Formula & Symmetry & System & Functional & Remark & Result \\
\hline
quartz (silicon(IV) oxide) & #154 & H-Mg pair (H_i–Mg_Si), charge 0, spin 1/2, about C1 symmetry & HSE & - & net spin on all the H atoms 0.00 electrons; net spin on all the Mg atoms -0.01 electrons; net spin on all the O atoms 1.01 electrons; net spin on all the Si atoms 0.00 electrons \\
cubic AlMo3 & #223 & O bound to the Al vacancy, O next to 4 Mo, including the vacancy's formation, O taken from H2O with release of H2, removed Al referred to the pure element & r2SCAN+rVV10 on rescaled r2SCAN geometries & not checked against measurements & solution energy (without zero-point energy) 4.47 eV; solution energy (with zero-point energy from r2SCAN) 4.24 eV \\
the gas-phase ion-pair formation e⁻ + Si2HCl5 → SiCl3⁻ + SiHCl2⁺ + e⁻ & - & parent molecule: pentachlorodisilane & B2GP-PLYP-D3(BJ)//ωB97X-D3(BJ) & not checked against measurements & thermochemical threshold energy at 0 K 8.18 eV \\
amorphous mixed oxide of indium, gallium and zinc in the atomic proportions 2:1:3 & - & O atom (bonded to 2 In and 1 Ga; 3.08 Å from the defect) at an O vacancy holding one H (charge -1; as H on metal; the missing O was bonded to 2 In, 1 Ga and 1 Zn; nearest metals In at 2.1 Å, Zn at 2.1 Å, Ga at 2.1 Å, In at 2.2 Å and Zn at 3.3 Å) & r²SCAN & not checked against measurements; a learned potential made the glass; metals trap two of the electrons, and in HSE06 such forms are almost never as stable as charge +1; includes a lasting rearrangement of the glass; without the cell's charged background, about 0.2 eV higher per unit of positive charge; with the core hole its sign may differ & initial-state O 1s binding-energy shift (relative to its element's mean in the defect-free film) -0.07 eV; initial-state O 1s binding-energy shift (relative to the same atom without the defect) -0.12 eV \\
gaseous pentaethoxotantalum (Ta(OEt)5) & - & C atom (bonded to 3 H and C; one of 5 alike), isolated molecule & r2SCAN+rVV10 & - & bond length C-H 1.09 Å; bond length C-C 1.51 Å \\
Ti-doped polar orthorhombic HfO2 (Pca2₁) with Ti on 6.25% of cation sites & - & (111) film at +1% biaxial strain, one quasi-random Hf30Ti2O64 cell & r2SCAN+rVV10 & not checked against measurements & mean static permittivity (at fixed strain) 24.4; static permittivity normal to the film (at fixed strain) 23.0; mean optical permittivity 4.85; static permittivity along the long axis a (at fixed strain) 20.9; static permittivity along b (at fixed strain) 26.6; static permittivity along the polar axis c (at fixed strain) 25.7 \\
t-HfO2 (112) slab in vacuum (P42/nmc, 8 cation layers) & - & indexed on a 3.6 × 3.6 × 5.2 Å cell, in-plane lattice relaxed, with areas as cut, bare & r2SCAN+rVV10 & not checked against measurements; the film left that phase as it relaxed, and what it became depends on the search & mean cation Bader charge in cation layer 1 (counted from the surface, mean of both faces) 2.61 e; mean cation Bader charge in cation layer 2 (counted from the surface, mean of both faces) 2.64 e; mean cation Bader charge in cation layer 3 (counted from the surface, mean of both faces) 2.66 e; mean cation Bader charge in cation layer 4 (counted from the surface, mean of both faces) 2.65 e \\
diamond cubic elemental silicon & - & vanadium in an interstitial position, charge +2, spin 3/2, about Td symmetry, nucleus: Si with 4 Si at 2.35 to 2.36 Å, 5.96 Å from the atom with the most spin, mean of 12 alike & PBEsol on HSE06 geometries & the isotropic part lacks core polarization & isotropic ²⁹Si hyperfine coupling a -1.61 MHz; axial ²⁹Si hyperfine coupling b (A∥ = a + 2b) -0.30 MHz \\
MgO & Fm-3m & Ni on Mg's site, charge +2, no free-carrier scattering & r2SCAN + T-matrix and Boltzmann transport & this method missed its lab check on dopants that give free carriers; the defect's scattering is probably a little low & lattice thermal conductivity at 300 K (1e17 defects/cm³) 53.8 W/(m K); lattice thermal conductivity at 300 K (1e18 defects/cm³) 53.6 W/(m K); lattice thermal conductivity at 300 K (1e19 defects/cm³) 52.3 W/(m K); lattice thermal conductivity at 300 K (1e20 defects/cm³) 44.0 W/(m K); lattice thermal conductivity at 300 K (1e21 defects/cm³) 25.4 W/(m K) \\
stack of α-In2Se3-type Ga2Se3 (fourfold side up), α-In2Se3-type Ga2Se3 (fourfold side down) and α-In2Se3-type Ga2Se3 (fourfold side down) (bottom to top) in AcBbA BaAcB AbBcA stacking & - & sites lettered from the bottom, anions in capitals & rev-vdW-DF2 & not checked against measurements; rough, as the gap is nearly or fully closed & interlayer binding energy (per interface) 16.27 meV/Å²; electrostatic potential step (vacuum above minus below) -674.3 mV; out-of-plane 2D polarization (positive upward) -5.970 pC/m \\
rearranged fluorinated (-111)-oriented monoclinic ZrO2 surface with F, after adsorption of 3.0 × 10¹⁴ HF molecules/cm² & - & 1.33 nm² cell & r2SCAN+rVV10 & a rebuilt layer, which a real surface needn't reach & mean Bader charge (added F bonded to 1 H and 1 Zr) -0.74 e; mean F-Zr bond length (added F bonded to 1 H and 1 Zr) 2.263 Å; mean F-H bond length (added F bonded to 1 H and 1 Zr) 1.012 Å \\
reaction cyclo[CH2CHCHCHCHCH]* → C6H6* + H* on Si-terminated Mo3Si(110) & - & - & harmonic transition-state theory on optB88-vdW//rev-vdW-DF2 & the same calculation in rev-vdW-DF2 missed its lab check on barriers & log10 of the forward rate constant in s⁻¹ (200 °C) 5.2; log10 of the forward rate constant in s⁻¹ (300 °C) 6.9; log10 of the forward rate constant in s⁻¹ (400 °C) 8.1; log10 of the backward rate constant in s⁻¹ (300 °C, per site at unit coverages) 6.2 \\